Calculated properties

compound  system  theory  remark  result
gaseous SO2Br2  name: dibromodioxosulfur  binary-encounter-Bethe (BEB) theory on G0W0 levels//ωB97X-D3(BJ)  not checked against measurements  total electron-impact ionization cross section at 12 eV 0.115 Å²; total electron-impact ionization cross section at 15 eV 1.60 Å²; total electron-impact ionization cross section at 20 eV 4.48 Å²; total electron-impact ionization cross section at 30 eV 8.68 Å²; total electron-impact ionization cross section at 50 eV 12.3 Å²; total electron-impact ionization cross section at 70 eV 13.1 Å²
gaseous CrO2Et2  name: diethyldioxochromium  binary-encounter-Bethe (BEB) theory on Hartree-Fock orbitals with an ωB97M-V threshold  not checked against measurements; its ionization threshold is unsure  total electron-impact ionization cross section at 12 eV 0.196 Å²; total electron-impact ionization cross section at 15 eV 1.04 Å²; total electron-impact ionization cross section at 20 eV 4.20 Å²; total electron-impact ionization cross section at 30 eV 9.38 Å²; total electron-impact ionization cross section at 50 eV 14.3 Å²; total electron-impact ionization cross section at 70 eV 15.7 Å²
gaseous WO2Me2  name: dimethyldioxotungsten  binary-encounter-Bethe (BEB) theory on Hartree-Fock orbitals with an ωB97M-V threshold  not checked against measurements  total electron-impact ionization cross section at 12 eV 0.0734 Å²
gaseous TiCl3(NH2)  name: amidotrichlorotitanium  binary-encounter-Bethe (BEB) theory on G0W0 levels//ωB97X-D3(BJ)  not checked against measurements  total electron-impact ionization cross section at 12 eV 0.176 Å²; total electron-impact ionization cross section at 15 eV 2.33 Å²; total electron-impact ionization cross section at 20 eV 6.33 Å²; total electron-impact ionization cross section at 30 eV 11.5 Å²; total electron-impact ionization cross section at 50 eV 15.6 Å²; total electron-impact ionization cross section at 70 eV 16.4 Å²
gaseous SiCl3(OiPr)  name: trichloro(isopropoxy)silane  binary-encounter-Bethe (BEB) theory on G0W0 levels//ωB97X-D3(BJ)  not checked against measurements  total electron-impact ionization cross section at 12 eV 0.0701 Å²; total electron-impact ionization cross section at 15 eV 2.10 Å²; total electron-impact ionization cross section at 20 eV 7.30 Å²; total electron-impact ionization cross section at 30 eV 14.8 Å²; total electron-impact ionization cross section at 50 eV 21.1 Å²; total electron-impact ionization cross section at 70 eV 22.4 Å²